First-principles data

formula	symmetry	case	method	remark	sum of Al atomic spin populations [electrons]	sum of F atomic spin populations [electrons]	sum of N atomic spin populations [electrons]	sum of O atomic spin populations [electrons]
alpha-Al2O3	R-3c	F on O's site next to N on O's site, charge -1, spin 1/2, about C1 symmetry	PBEsol on HSE06 geometries	this charge is never the stable one	0.48	0.12	0.02	0.39